Simulation summary

formula & symmetry & system & method & remark & result \\
\hline
Ru (ruthenium metal) & - & - & DFT (r2SCAN) & - & DOS within ~0.2 eV of E$_{F}$ 0.786 states/eV per atom; average Fermi velocity 6.679 10⁵ m/s \\
Ni$_{3}$Au$_{2}$Zn$_{3}$ & P$\bar{4}$m2 & - & revTPSS & - & DOS within ~0.2 eV of E$_{F}$ 0.369 states/eV per atom \\
GeCl3 & R-3 & at 1 GPa & evGW0@r2SCAN & - & calculated lowest direct band-gap energy E$_{dir}$ 6.971 eV; median optical excitation energy 12.32 eV \\
Sr$_{2}$MgPd$_{4}$Sb$_{3}$ & P$\bar{4}$m2 & - & PET-OMat-S (machine-learned potential) & - & V/N 23.3 Å^3/atom \\
Ca$_{4}$Hf$_{3}$O$_{10}$ & I4/mmm & - & LAK & - & calculated lowest direct band-gap energy E$_{dir}$ 4.733 eV \\
HfAg$_{8}$ & I4/mmm & - & SevenNet-0 (machine-learned potential) & - & VRH shear modulus G 20.18 GPa; VRH-averaged elastic modulus E 56.45 GPa; elastic stiffness c11 123.3 GPa; elastic stiffness c12 71.21 GPa; elastic stiffness c13 84.14 GPa; elastic stiffness c33 107.2 GPa \\
CoAlCl$_{6}$ & C2/m & - & optB88-vdW & doubtful & electron effective mass 5.66 mₑ \\
Ag$_{2}$HgSiSe$_{2}$Te$_{2}$ & Cm & Cm ordering, 58% unlike pairs & DFT (r2SCAN) & - & mass density 6.239 g/cm3; average nearest-neighbour interatomic distance 2.503 Å; a-axis length 12.25 Å; length of lattice vector b 8.618 Å; c lattice constant 8.649 Å; interaxial angle β in the conventional cell 90.91 deg \\